Calculated properties

| Formula | Symmetry | Case | Functional | Remark | Result |
|---|---|---|---|---|---|
| WNbSi4 | - | (001) film, around 12 Å in thickness | WC | - | density of states within about 0.2 eV of the Fermi energy 0.429 states/eV per atom |
| BiSbSeTe2 | No. 12 | sheet, number of layers: 2 | PBE0@PBE | - | calculated band gap 1.2 eV |
| Ca2Pd3Ge | No. 166 | Va_Ge^0, 24 atoms per supercell | r2SCAN | - | density of states within about 0.4 eV of the Fermi energy 0.361 states/eV per atom |
| Pb4CdSTe4 | No. 160 | - | PET-OMat-S (machine-learned potential) | - | single-crystal elastic constant C44 9.70 GPa; Hill-averaged Poisson ratio 0.433; speed of sound (longitudinal, polycrystalline) 2.457 km/s; shear sound speed (polycrystalline) 0.842 km/s; elastic Debye temperature θD 89.54 K |
| Ge2Sb2Te5(010) | No. 8 | 9.0 Å thick film | AM05 | doubtful: it includes the strain energy of another functional's geometry | E_surf 0.2 J m-2 |
| zircon-type YAsO4 | - | - | HSE06 | - | calculated widest gap in the density of states around EF 5.675 eV; calculated HOMO-LUMO energy gap ΔEHL 5.675 eV |
| SnGeSi4 | Imm2 | neutral Sn-on-Ge antisite, 30-atom cell | HSE06@PBE | - | calculated widest gap in the density of states around EF 0.973 eV; calculated HOMO-LUMO energy gap ΔEHL 0.973 eV |
| WMo2Si6(001) | No. 21 | 19.8 Å thick film | SevenNet-0 (machine-learned potential) | - | E_surf 0.9 J m-2 |